Computed values

Task: estimate the PBEsol ΔSCF on r2SCAN+rVV10 geometries result for a surface Hf atom (bonded to 6 O, and to Cl of the adsorbate; 1.1 Å below the adsorbate-free surface's top heavy atom; one of 2 alike) beside intact adsorbed AlCl3 on clean (001) face of HfO₂ in the monoclinic phase (adsorption density 0.95 nm⁻²) (remark: its lab check passed, but had no case like this; the surface is metastable, as it has a lower form; at best metastable, as a reacted form is lower; less sure for a transition metal in a compound).
Answer: hafnium 4f7/2 core-electron binding energy shift (ΔCEBE) from the same level in the substrate 0.21 eV